Simulation summary

* NbB₆ (R3̄m, No. 166): r²SCAN shear modulus 247 GPa, Young's modulus 563 GPa
* AlMn₃B (Pm3̄m, No. 221): r²SCAN shear modulus 88 GPa, Young's modulus 203 GPa
* Fe₂CuO₂F₄ (P4₂nm, No. 102): r²SCAN+U shear modulus 41 GPa, Young's modulus 111 GPa
* Rh₂FeCuO₅ (R3m, No. 160): r²SCAN+U shear modulus 57 GPa, Young's modulus 156 GPa
* AlPO4 (P21): r²SCAN shear modulus 20 GPa, Young's modulus 44 GPa; vs expt.: AlPO4 (α-quartz type, P3121): shear modulus = 33.02 GPa (298 K, Hill average from single-crystal constants, ultrasonic pulse)
* CaFe8In4V2O24 (C2/m): r²SCAN+U shear modulus 59 GPa, Young's modulus 158 GPa
* Fe2AlC (R-3m): GGA-PBEsol shear modulus 77 GPa, Young's modulus 203 GPa
* CoMg₂O₄ (Cmmm, No. 65): r²SCAN+U shear modulus 95 GPa, Young's modulus 231 GPa
* AlZn₂Ru₄Mn₂Mo₃ (I4/mmm, No. 139): r²SCAN shear modulus 90 GPa, Young's modulus 233 GPa
* AlRhMn₄ (Amm2, No. 38): r²SCAN shear modulus 54 GPa, Young's modulus 139 GPa
* K₈Pb₂O₉ (P1, No. 1): r²SCAN shear modulus 15 GPa, Young's modulus 39 GPa
* gallium antimonide (R3̄m, No. 166): r²SCAN+rVV10 shear modulus 33 GPa, Young's modulus 81 GPa; vs expt.: GaSb (F-43m): shear modulus = 34 GPa (polycrystal, 298 K); GaSb (sphalerite, F-43m): Young's modulus = 76 GPa
* chromium(III) fluoride (P2₁/c, No. 14): r²SCAN+U shear modulus 46 GPa, Young's modulus 100 GPa
* RuTi₂O₆ (Pmn2₁, No. 31): r²SCAN+U shear modulus 111 GPa, Young's modulus 290 GPa
* Ni₉Li₂₄Ge₂O₂₅ (P3̄1m, No. 162): r²SCAN+U shear modulus 55 GPa, Young's modulus 142 GPa
* AgMn4AsTe3 (Pmm2): r²SCAN+rVV10 shear modulus 13 GPa, Young's modulus 34 GPa
* Ir₂MnB (R3m, No. 160): r²SCAN shear modulus 127 GPa, Young's modulus 324 GPa
* PuTh₂La₂ (I4/mmm, No. 139): r²SCAN+rVV10 shear modulus 27.7 GPa, Young's modulus 66 GPa
* Ga₃Mn₃C (Pbcm, No. 57): GGA-PBEsol shear modulus 85 GPa, Young's modulus 215 GPa
* Re₃Ti₅Sr₆Ba₂O₂₄ (C2/m, No. 12): r²SCAN+U shear modulus 109 GPa, Young's modulus 274 GPa
* Ca4ScAsS4 (I4/mmm): r²SCAN shear modulus 47 GPa, Young's modulus 114 GPa
* Ni₇Ba₁₂Na₂O₂₇ (P321, No. 150): r²SCAN shear modulus 48 GPa, Young's modulus 126 GPa
* NiCo (P3̄m1, No. 164): GGA-PBEsol shear modulus 120 GPa, Young's modulus 308 GPa; vs expt.: NiCo (fcc, Fm-3m): shear modulus = 69.6 GPa, Young's modulus = 183.4 GPa (tensile test)
* LiBeAl2Sb3 (P63): r²SCAN shear modulus 36 GPa, Young's modulus 88 GPa